Calculated properties

RPBE on rescaled r²SCAN geometries predicts that a freestanding (100) thin film (t = 2.9 nm) of CTa [Fm-3m, #225] (13 atomic layers, 300 K, current along [011]) (remark: not checked against measurements) has a G_ball/W of 38.1 G₀/nm, a ballistic electrical conductance divided by cross-section area of 1.01 ×10¹⁵ S/m², a ballistic conductance per unit area normalised by its bulk value of 0.955 and a conductivity relative to bulk at the same constant relaxation time of 0.885.